LiAlTe2 (lithium aluminum telluride) (space group R-3m, no. 166) by DFT-PBEsol (remark: doubtful: the gap is so narrow that the bands may be crossed or inverted) → computed smallest direct gap 0.609 eV
HfZrN2 (space group C2/m) by DFT-PBE → shortest distance from Zr to its first shell of neighbours 2.293 Å, longest distance from Zr to its first shell of neighbours 2.313 Å
Mo3 S8 W1 (space group Pmm2, no. 25) by PBE+D3(BJ) → computed band gap 0.77 eV
WC-type vanadium carbide, under biaxial strain of +1% in the (0001) plane by DFT-PBEsol (remark: without LO-TO splitting) → highest zone-center phonon 521 cm⁻¹
Ge2 Ru6 Si1 (space group P-6, no. 174), under biaxial strain of -1% in the (0001) plane by DFT-PBEsol → density of states within about 0.2 eV of the Fermi level 0.800 states/eV per atom, energy relative to the unstrained cell 3.879 meV/atom, mean in-plane stress, positive in tension -4.455 GPa
C4 Cr3 Nb1 Ta4 (space group Pm, no. 6), fixed Ta4NbMo3C4 cell by r²SCAN+rVV10 → density of states within about 0.4 eV of the Fermi level 0.582 states/eV per atom
Ag1 Se1 (space group C2/c, no. 15) by DFT (LDA) → shortest distance from Ag to another atom 2.527 Å
Mo1 Nb1 Se4, two-dimensional crystal by DFT-PBE → work function 5.49 eV
MoFe2Al (space group I4/mmm), -4.5% biaxial strain in the (001) plane, other dimensions held by DFT-PBE → density of states within about 0.4 eV of the Fermi level 0.756 states/eV per atom, largest spin moment on one atom 0.740 μB, energy relative to the unstrained cell 81.53 meV/atom, mean in-plane stress, positive in tension -24.41 GPa
Mo1 N2 Zr1 (space group R-3m, no. 166) by DFT-PBE → density of states within about 0.2 eV of the Fermi level 0.551 states/eV per atom, mean Fermi velocity 4.730 10⁵ m/s
AgCoO2 (space group R-3m), on the lattice of NaCoO2 by DFT (r2SCAN) → computed band gap 1.09 eV
Nb1 S4 V1 (space group P21/c, no. 14) by DFT (r2SCAN) → mean distance from the S site to its 3 nearest neighbours 2.425 Å
Co1 Pt1 Ru1 Ta1 (space group P4mm, no. 99) by DFT (LDA) → density of states within about 0.2 eV of the Fermi level 1.041 states/eV per atom, mean Fermi velocity 2.301 10⁵ m/s
S2 Se1 Te1 Zr2 (space group P3m1, no. 156) by PBE+D3(BJ) (remark: doubtful) → lattice constant c 12.65 Å
Fe1 Mn1 Ni6 (space group P4/mmm, no. 123) by DFT-PBE → volume 11.3 Å³ per atom
Al2BN3 (space group P63mc), at 8 GPa by DFT (r2SCAN) → lattice constant a 2.916 Å, lattice constant c 14.17 Å, density 3.399 g/cm³, mean distance to the nearest neighbour 1.703 Å, shortest distance from N to its first shell of neighbours 1.507 Å, longest distance from N to its first shell of neighbours 1.871 Å